When CsN3O4(110) (Pca21, no. 29) (Cs-terminated, with O and Cs beneath, from the bulk band edges) is calculated with r2SCAN, the electron affinity is 2.88 eV.
We ran r2SCAN with HSE06 band edges on the H interstitial in B2CaGeO6 (R-3, no. 148) (in the growth regime where the defect forms most readily) and found that its formation energy with the Fermi level at midgap is 1.44 eV.
When GeSeTh(001) (I4/mmm, no. 139) (Se-terminated, with Th beneath) is calculated with r2SCAN, the isotropic surface stress f (tensile positive) is 2.3 N/m.
We ran r2SCAN on a neutral Rh vacancy in TmRh3C (Pm-3m) (Rh-rich) and found that its defect formation energy is 1.04 eV.
We ran r2SCAN with HSE06 band edges on antisite Zn on the Cu sublattice in As4Cu6S12Zn3 (R3, no. 146) (9b position, fractional coordinates 0.04, 0.59, 0, optimal growth conditions for forming the defect) (remark: further charges may be stable) and found that its formation energy E_f of the defect with charge +1 for a Fermi level at the top of the valence band is 0.11 eV, its formation energy E_f of the defect with charge 0 for a Fermi level at the top of the valence band is 1.11 eV and its formation energy E_f of the defect with charge -1 for a Fermi level at the top of the valence band is 2.07 eV.
We ran r2SCAN+rVV10 on NiPd2Te6 (P-31m, no. 162) and found that its calculated Eg^SOC is 0.00 eV.
When V2RhC (P63/mmc) is calculated with r2SCAN, the NN V–C separation is 2.00 Å and the NN V–Rh separation is 2.66 Å.
We ran HSE06 on the H interstitial in sillimanite (Al2O5Si) (Pnma, no. 62) and found that its (1-/1+) CTL above the VBM is 4.57 eV and its (1-/1+) CTL below the CBM is 2.50 eV.
We ran r2SCAN+rVV10 on the (100) surface of Ba6BiSe4 (Cmcm) (ending in Ba6BiSe4 over Ba6BiSe4) and found that its displacement of surface bismuth atoms away from the middle of the slab is -0.01 Å and its displacement of surface selenium atoms away from the middle of the slab is -0.15 Å.
We ran r2SCAN on a randomly substituted solid solution of (GdxBi1−x)2Sn2O7 (x = 0.25) (Fd-3m, no. 227) (remark: The cell didn't keep the structure that is given, since the atoms of one kind of site moved 0.29 Å together, so its values are those of a distorted form) and found that its average magnitude of the local Gd spin moment (atomic spheres) is 6.85 μB.
When Mg on Hf's site next to Si on Hf's site in monoclinic HfO2 (P21/c) is calculated with r2SCAN (remark: some electrons of Mg_Hf–Si_Hf(-3) may be the host's own), the (3-/2-) CTL above the VBM is 4.17 eV.
When B at the C position in Al4C2SSe (I-4, no. 82) (Wyck. 2c, x/a = 0, y/b = 0.5, z/c = 0.25) is calculated with r2SCAN with HSE06 band edges, the (1+/2+) CTL above the VBM is 0.15 eV, the (1+/2+) CTL below the CBM is 2.14 eV, the (0/1+) CTL above the VBM is 0.68 eV, the (0/1+) CTL below the CBM is 1.61 eV, the (1-/0) CTL above the VBM is 1.39 eV and the (1-/0) CTL below the CBM is 0.89 eV.
We ran r2SCAN with HSE06 band edges on N on O's site in SrAgAsO4 (Cmcm) (site 8f at 0 0.25 0.56, in equilibrium with the phases into which the crystal would decompose) and found that its formation energy with the Fermi level at midgap is 4.35 eV.
When a neutral vacancy on the B sublattice in CrB-type BNb (B-rich) is calculated with r2SCAN, the defect formation energy is 3.10 eV.
We ran r2SCAN with HSE06 band edges on F on O's site in karrooite (MgTi2O5) (Cmcm) (site 4c at 0 0.78 0.25) (remark: further charges may be stable) and found that its (0/1+) CTL above the VBM is 4.04 eV and its (0/1+) CTL below the CBM is 0.44 eV.
When the (001) surface of Ba2SrWO6 (I4/m) (ending in SrWO4 over O, from the bulk band edges) is calculated with HSE06, the electron affinity is 1.82 eV.
We ran r2SCAN on the (101) surface of CrFe2Rh (I4/mmm) (ending in half a plane of Cr over Fe) and found that its surface energy per unit area is 2.30 J m-2.
We ran r2SCAN+rVV10 on a neutral Te vacancy in 1T-RhTe2 (P-3m1) (Te-rich) and found that its ΔEf without atomic relaxation is 2.38 eV and its ΔM_tot is 0.0 μB.
When a self-trapped hole in Sn2O3 (R-3) is calculated with r2SCAN+rVV10 (remark: no self-trapped carrier was found), the polaron self-trapping energy is 0.00 eV.
We ran r2SCAN on monoclinic C5Nb6(010) (C2/m, no. 12) (terminated by a half layer of Nb2C, with 2 C beneath) and found that its displacement of surface niobium atoms away from the middle of the slab is -0.22 Å and its displacement of surface carbon atoms away from the middle of the slab is -0.12 Å.
When Be at the Ga position adjacent to a vacancy on the Ga sublattice in CuAu-type As2GaIn (chemically ordered alloy) is calculated with HSE06 (remark: Be_Ga–v_Ga(0) can rearrange into a lower defect; the host may rearrange around Be_Ga–v_Ga(0); Be_Ga–v_Ga can rearrange into a lower defect; shallow levels aren't counted), the highest charge state in which the defect is stable is 0 e.
When N at the O position in monazite-type O4SeSr (Wyckoff position 4e at (0.33, 0.61, 0.02)) is calculated with r2SCAN with HSE06 band edges (remark: further charges may be stable), the (1+/3+) CTL below the CBM is 4.58 eV, the (0/1+) CTL above the VBM is 2.28 eV, the (0/1+) CTL below the CBM is 3.69 eV, the (1-/0) CTL above the VBM is 3.33 eV and the (1-/0) CTL below the CBM is 2.63 eV.
When Sr at the Ag position in AgAsGa2Se2 (I-4m2, no. 119) (in the growth regime where the defect forms most readily) is calculated with r2SCAN+rVV10 with HSE06 band edges, the formation energy with the Fermi level at midgap is 1.65 eV.
We ran r2SCAN+U on AlTiO3 (P1) and found that its enthalpy of formation is -3.24 eV atom⁻¹.